[r2SCAN+rVV10] TeI₂ [#141]: average volume per atom = 48 A^3/atom
[anisotropic Eliashberg theory in PBEsol] Rh₂Fe₂YLaGeSi₃ [#99]: superconducting transition temperature from anisotropic Eliashberg theory = 0.0 K
[r²SCAN] MoY₂O₆ [#13], spin-unpolarized: D_calc = 5.51 g/cc, cohesive energy of the solid = 6.63 eV/atom
[r²SCAN] RhMn₂Ti [#129]: average volume per atom = 15 A^3/atom
[r2SCAN+U] NiLu₂O₅ [#12]: ΔE_f = -2.7 eV/atom
[r2SCAN+rVV10] Ru₂ZrO₇ [#4]: calculated smallest direct band-gap energy E_g,dir = 0.28 eV
[r²SCAN] PtRh₃Mn₄ [#123]: average volume per atom = 14 A^3/atom
[PBEsol] Al₅CrTa₁₂C₆ [#189]: ΔE_f = -0.5 eV/atom